We ran HSE06, of the electrons alone, at long wavelengths on Cs$_2$TlSb [Fm-3m, #225] and found that its birefringence δ is 0.000 and its refractive index is 4.470.